Calculated properties

According to GGA-PBEsol, BaHfN2O8 (P-3m1) has a lowest Γ-point phonon frequency excluding acoustic modes (imaginary reported as negative) of -157.3 cm⁻¹, a strong-absorption edge at α = 10 × 10⁴ cm⁻¹ of 4.428 eV, a spectral reflectance at 589 nm of 10.41 %, an index of refraction n for 589 nm light of 1.952, an optical constant k at λ = 589 nm of 0.000 and an index of refraction n for 193 nm light of 2.368.
At the r²SCAN level, LaTlS2 (R-3m) shows a Debye temperature from elastic wave velocities of 213.1 K.
According to MS-PBEl, Co4AuSn5 (P4/mmm) (constrained to the Co4AuGa5 lattice) has a magnetic moment per atom of 0.14 μ_B/atom.
At the HSEsol level, Ta5VCr2 (I4/mmm) shows a calculated energy band gap of 0.00 eV.